formula	case	theory	remark	Hf 4f7/2 BE (vs. E_vac of the adsorbate-free surface, one-point calibration to experiment) [eV]
surface-hydroxylated m-HfO2(-111) (2.3 OH_t and 2.3 OH_br per nm²)	Hf atom (bonded to 10 C and 2 Cl, and to O of the surface) of intact adsorbed HfCp2Cl2, areal coverage of 0.76 per square nanometer	HSE06 ΔSCF on r2SCAN+rVV10 geometries	its lab check passed, but had no case like this; its calibration, in a metal, may not carry over; less sure for a transition metal in a compound	21.56